With RPBE//rev-vdW-DF2, we obtain for the reaction Al(CH3)3* + MoO2Br2* → Al(CH3)3Br* + MoO2Br* on Mo(111) (remark: close to its periodic image, so may depend on the cell's size; a much lower path may exist; only an estimate, as no saddle converged; further bonds break past the saddle) an activation energy relative to the separately adsorbed reactants of 2.70 eV.

With RPBE//rev-vdW-DF2, we obtain for the reaction CH3C(CH2)C(CH2)CH2* + O* → CH3C(CH)C(CH2)CH2* + OH* on the Ru(10-15) surface an activation energy relative to the separately adsorbed reactants of 1.88 eV.

With RPBE//rev-vdW-DF2, we obtain for the reaction CH2C(O)CHCHCHC* + O* → CH2C(O)CCHCHC* + OH* on Rh(211) an activation energy relative to the separately adsorbed reactants of 1.38 eV.

With r2SCAN+rVV10//rev-vdW-DF2, we obtain for NH3* + O* → NH2* + OH* over the Al-terminated γ-TiAl (110) surface (remark: the same calculation in rev-vdW-DF2 missed its lab check; the surface itself rearranges; a lower minimum lies just before the saddle; the slab's lower magnetic state isn't used) an activation energy relative to the separately adsorbed reactants of 1.31 eV.

Calculations on cyclo[CCCH2CH2CCHCH2CH2]_ad + O_ad → cyclo[CCCH2CH2CCCH2CH2]_ad + OH_ad on the (211) surface of Ir with rev-vdW-DF2 (remark: this method missed its lab check; a much lower path may exist) yield an activation energy relative to the separately adsorbed reactants of 2.12 eV.

With optB88-vdW//rev-vdW-DF2, we obtain for the reaction CH3C(O)N* + O* → CH2C(O)N* + OH* on the Cu(111) surface (remark: the same calculation in rev-vdW-DF2 missed its lab check) an activation energy relative to the separately adsorbed reactants of 1.17 eV.

Calculations on the reaction TiF* + H* → Ti* + HF* on Si-terminated C49-TiSi2(021) (axes a < c < b) with RPBE//rev-vdW-DF2 (remark: only an estimate, as no saddle converged) yield an activation energy relative to the separately adsorbed reactants of 2.89 eV.